| compound | space group | system | theory | remark | result |
|---|---|---|---|---|---|
| monoclinic zirconium dioxide | - | (v_O–v_O) defect complex, charge -1, spin 1/2, on the O site with 4 Zr at a mean 2.21 Å and the O site with 4 Zr at a mean 2.21 Å, about Ci symmetry, nucleus: O with 3 Zr at 2.05 to 2.15 Å, 3.69 Å from the atom with the most spin, mean of 2 alike | HSE06 | - | isotropic ¹⁷O hyperfine constant A_iso -2.90 MHz; ¹⁷O anisotropic hfi parameter (A∥ − a)/2 -0.50 MHz; electric quadrupole interaction constant eQV_zz/h of O-17 -0.53 MHz; quadrupolar asymmetry parameter ηQ 0.17; site spin magnetisation (Voronoi-cell integration) 0.015 electrons; p contribution to the site's PAW-sphere spin magnetisation 0.001 electrons |
| ferroelectric orthorhombic hafnia | - | (v_O–v_O) defect complex, charge +1, spin 1/2, on the O site with 3 Hf at a mean 2.10 Å and the O site with 4 Hf at a mean 2.18 Å, about C1 symmetry, nucleus: O with 3 Hf at 2.05 to 2.13 Å, 3.22 Å from the atom with the most spin | r2SCAN on HSE06 geometries | the electron may be partly the host's own; in a test radical the isotropic part was over 25% off the all-electron value | isotropic ¹⁷O hyperfine constant A_iso -9.81 MHz; ¹⁷O anisotropic hfi parameter (A∥ − a)/2 -3.96 MHz |
| alpha-quartz silicon dioxide | #154 | (N_O–Ge_Si) defect complex, charge +1, spin 1, about C1 symmetry, nucleus: O with 2 Si at 1.58 to 1.64 Å, 2.67 Å from the atom with the most spin | HSE06 | - | isotropic ¹⁷O hyperfine constant A_iso -0.53 MHz; ¹⁷O anisotropic hfi parameter (A∥ − a)/2 -2.57 MHz; electric quadrupole interaction constant eQV_zz/h of O-17 -5.27 MHz; quadrupolar asymmetry parameter ηQ 0.24; site spin magnetisation (Voronoi-cell integration) 0.029 electrons; p contribution to the site's PAW-sphere spin magnetisation 0.026 electrons |
| theta-aluminum oxide | - | (v_O–v_Al) defect complex, charge +2, spin 3/2, on the Al site with 4 O at a mean 1.77 Å and the O site with 3 Al at a mean 1.83 Å, about Cs symmetry, nucleus: O with 3 Al at 1.79 to 1.94 Å, 4.77 Å from the atom with the most spin, mean of 2 alike | DD-PBE0 on HSE06 geometries | the ground state is unsure | isotropic ¹⁷O hyperfine constant A_iso -15.2 MHz; ¹⁷O anisotropic hfi parameter (A∥ − a)/2 -25.3 MHz; electric quadrupole interaction constant eQV_zz/h of O-17 -6.47 MHz; site spin magnetisation (Voronoi-cell integration) 0.459 electrons |
| sinoite (disilicon dinitride oxide) | - | Ti_Si center, charge -1, spin 1/2, about C1 symmetry, nucleus: O with 1 Si at 1.59 Å and 1 Ti at 1.84 Å, 1.84 Å from the atom with the most spin | PBEsol on HSE06 geometries | - | isotropic ¹⁷O hyperfine constant A_iso 5.86 MHz; ¹⁷O anisotropic hfi parameter (A∥ − a)/2 1.22 MHz; electric quadrupole interaction constant eQV_zz/h of O-17 -2.16 MHz; site spin magnetisation (Voronoi-cell integration) 0.013 electrons |
| germanium | - | (O_i–v_Ge) defect complex, at the measured lattice, charge -1, spin 1/2, about Cs symmetry, nucleus: O with 2 Ge at 1.84 Å, part of the defect, 2.89 Å from the atom with the most spin | HSE06 | probably depends on the cell's size; sensitive to the k-mesh; rough, as it's sensitive to the k-mesh | isotropic ¹⁷O hyperfine constant A_iso -4.44 MHz; ¹⁷O anisotropic hfi parameter (A∥ − a)/2 -3.25 MHz |